Simulation summary

Within MACE-MPA-0 (machine-learned potential), the bismuth titanium oxide BiTiO3 (R-3c, rhombohedral) is found to have a lowest zone-center optical phonon frequency (negative if imaginary) of -144.6 cm⁻¹.
the lithium magnesium iodide Li2MgI4 (Cmmm, orthorhombic) was studied in DFT (r2SCAN), where its lowest zone-center optical phonon frequency (negative if imaginary) equals 48.25 cm⁻¹, its relative permittivity εr (electronic contribution, averaged over directions) equals 3.780 and its static refractive index n(0) averaged over directions equals 1.944.
Within DFT (PBEsol), MnAu5 (P-62m) (at 3 GPa) is found to have a lowest zone-center optical phonon frequency (negative if imaginary) of 56.08 cm⁻¹.
Pb2SnBr6 (R-3m) (at 4 GPa) was studied in DFT-LDA, where its lowest zone-center optical phonon frequency (negative if imaginary) equals 28.42 cm⁻¹.
Mg2CdZn2S5 (R3m) was studied in hybrid DFT (HSE06), where its lowest zone-center optical phonon frequency (negative if imaginary) equals 35.55 cm⁻¹.
Within PET-OMAD-S (machine-learned potential), Sc2SeI4 (I4/mmm, tetragonal) is found to have a lowest zone-center optical phonon frequency (negative if imaginary) of -89.28 cm⁻¹.
Within hybrid DFT (HSE06), the gold silver indium antimonide Au2AgInSb (P3m1, trigonal) (remark: doubtful: it relaxed to a cell whose proportions differ from the given one's by over 8%) is found to have a lowest zone-center optical phonon frequency (negative if imaginary) of 45.19 cm⁻¹.
ordered LiIn0.5Al0.5Se2 (I-4, tetragonal) was studied in PET-MAD-S 1.6 (machine-learned potential), where its lowest zone-center optical phonon frequency (negative if imaginary) equals 73.83 cm⁻¹, its orientation-averaged phonon thermal conductivity at 300 K equals 7.740 W m-1 K-1, its basal-plane (⊥ c) lattice thermal conductivity at T = 300 K equals 6.833 W m-1 K-1, its phonon thermal conductivity along the c-axis at 300 K equals 9.553 W m-1 K-1 and its directionally averaged lattice thermal conductivity at 300 K without isotope scattering equals 7.955 W m-1 K-1.